Within CHGNet 0.3.0 (machine-learned potential), a two-dimensional structure of Sb₃Ga₃Se₆Te₂S (remark: doubtful: the cell and its end members may not have kept one structure) is found to have a mixing enthalpy ΔH_mix with respect to SbGaSe₂Te and SbGaSe₂S in the same 2D structure of -2.247 meV/atom.